Simulation summary

PbAl2SrO6 (P4/mmm); LDA; calculated band gap 0.00 eV
TaEr (P-6m2); PBEsol; calculated band gap 0.00 eV
Mo2SSe3 (P3m1), -1% biaxial strain in the (0001) plane; HSE06@PBE; calculated band gap 1.29 eV
niobium mononitride (I4_1md), -1.5% (001) biaxial strain; PBE0@PBE; calculated band gap 1.41 eV [measured: unstrained NbN (phase not stated): band gap 0 eV (a metal, no gap)]
TiZnO2Cl2 (Pmm2), with the lattice vectors of CdTiO2Cl2; vdW-DF-cx; calculated band gap 1.88 eV
zinc-blende aluminum nitride; HSE06; calculated band gap 4.59 eV [measured: band gap 5.34 eV (zincblende)]
Bi3LaO8 (Cm), +4.5% (100) biaxial strain; HSE06@PBE; calculated band gap 1.73 eV
GeSi2O6 (C2), +1% (001) biaxial strain; HSE06; calculated band gap 6.76 eV